DFT results

- zircon-type ZrSiO₄, vacancy–phosphorus complex (VSi–PSi), defect charge -3, Cs point symmetry: DFT (r2SCAN) interatomic distance d_P–O from the defect P, averaged over 4 adjacent O atoms 1.535 angstrom, total spin magnetic moment 0 μ_B